First-principles data

HSE06 hybrid DFT gives rhombohedral CsOsBr$_{6}$ (space group R$\bar{3}$m) a net spin moment of 0.38 μ_B/atom.
HSE06+BSE predicts that monoclinic ZrO$_{2}$ (space group P2$_{1}$/c) (+6.75% shear, axes [100] and [010]) has a binding energy of the first direct exciton of 0.488 eV, a lowest bright exciton energy of 4.856 eV and a refractive index n at 589 nm with electron-hole interaction of 2.295. Measurements on unstrained ZrO2 (monoclinic, P21/c) find a refractive index of 2.13 (at 589 nm).
HSE06 hybrid DFT gives tetragonal Fe$_{6}$PtPdNi$_{2}$ (space group P4mm) (-3% equibiaxial strain in (001)) a DOS near E$_{F}$ (about ±0.2 eV) of 0.334 states/eV per atom, a DOS spin polarization near E$_{F}$ of -35.61 % and a maximum local spin moment of 3.314 Bohr magnetons.
rVV10 predicts that triclinic C$_{8}$H$_{26}$In$_{2}$N$_{4}$ (space group P$\bar{1}$) has a theoretical direct band gap of 2.398 eV.
r2SCAN meta-GGA gives V3Cr4 (space group R-3) (at 7.5 GPa) a volume change of -2.826 %.
r2SCAN meta-GGA predicts that orthorhombic Ag$_{3}$TeSe$_{4}$ (space group Cmmm) has a theoretical band gap of 0.00 eV.
MACE-MPA-0+D3(BJ) (machine-learned potential) gives trigonal Ga$_{7}$AlTe$_{3}$Se$_{5}$ (space group P3m1) (+0.75% equibiaxial strain in (0001)) an E$_{strain}$ of 0.774 meV/atom and a mean in-plane stress σ$_{∥}$ (positive = tensile) of 0.621 GPa.
SevenNet-l3i5 (machine-learned potential) gives Ba2SrIrS6 (space group Fm-3m) a cell volume per atom of 26.8 Å³/atom.
vdW-DF2 predicts that orthorhombic MnFeCo$_{2}$Ni (space group Fmm2) (+1.2% equibiaxial strain in (001)) has a theoretical band gap of 0.00 eV.
mBEEF predicts that monoclinic V$_{2}$Au (space group C2/m) ((100) in-plane biaxial strain of +1%, no out-of-plane cell relaxation) has a DOS near E$_{F}$ (about ±0.2 eV) of 1.003 states/eV per atom.
r2SCAN meta-GGA gives SrCaMg2Cu4 (space group P4/mmm) a DOS near E$_{F}$ (about ±0.4 eV) of 0.412 states/eV per atom.
PBEsol+U predicts that orthorhombic ZnSiO$_{3}$ (space group Pnma) has a m$_{e}$* of 0.33 m_e.
DFT (PBEsol) gives chalcopyrite CdSiAs$_{2}$ (uniaxial strain ε = -2% along [001]) a harmonic average of the effective mass of holes over crystal directions of 0.103 m_e, an E$_{strain}$ of 1.445 meV/atom and a σ$_{uniaxial}$ (tensile > 0) of -0.924 GPa.
DFT (PBEsol) predicts that tetragonal Li$_{3}$MgW$_{2}$Pd$_{18}$ (space group I4mm) has a DOS near E$_{F}$ (about ±0.4 eV) of 0.797 states/eV per atom.
DFT (PBEsol) gives In6BSb7 (space group R3) a compression modulus of 47 GPa.
HSE06 hybrid DFT gives trigonal Ni$_{2}$PtAl$_{3}$ (space group P3m1) ((10$\bar{1}$0) in-plane biaxial strain of +1%, no out-of-plane cell relaxation) a theoretical band gap of 0.00 eV.
optB88-vdW gives rhombohedral Al$_{6}$N$_{5}$As (space group R3) ((0001) in-plane biaxial strain of +1%, no out-of-plane cell relaxation) a theoretical direct band gap of 2.140 eV.
r2SCAN meta-GGA gives Ti3Pt4 (space group I4/mmm) a C$_{33}$ of 307.6 GPa, a C$_{44}$ of 81.39 GPa and an isotropic Poisson ratio (VRH) of 0.341.
r2SCAN meta-GGA gives Ni3Sn-type Mn$_{3}$Sn (at 2 GPa) a DOS near E$_{F}$ (about ±0.2 eV) of 0.762 states/eV per atom, a DOS spin polarization near E$_{F}$ of -49.94 %, a Hill shear modulus of 59.39 GPa, a VRH Young's modulus of 138.5 GPa, a C$_{11}$ of 137.0 GPa and a C$_{12}$ of 31.62 GPa.
PBEsol+SOC predicts that tetragonal Hf$_{2}$VPt (space group P4/mmm) has a DOS near E$_{F}$ (about ±0.2 eV) of 1.046 states/eV per atom and an avg. Fermi velocity v$_{F}$ of 3.364 10⁵ m/s.
PBEsol+SOC predicts that cubic Ba$_{2}$MnMoO$_{6}$ (space group Fm$\bar{3}$m) (at 10 GPa) has a net spin moment of 0.40 μ_B/atom.
SCAN+rVV10 predicts that NbFeIrNi (space group Pmmm) has a DOS near E$_{F}$ (about ±0.2 eV) of 0.397 states/eV per atom, an avg. Fermi velocity v$_{F}$ of 4.429 10⁵ m/s, a DOS spin polarization near E$_{F}$ of -60.20 % and a maximum local spin moment of 2.285 Bohr magnetons.
HSE06+D3(BJ) gives Ge2S3Se (space group Pm) a theoretical direct band gap of 1.072 eV.
r2SCAN meta-GGA predicts that rhombohedral CdMoF$_{6}$ (space group R$\bar{3}$) (-1.6% equibiaxial strain in (0001)) has a cell volume per atom of 14.4 Å³/atom.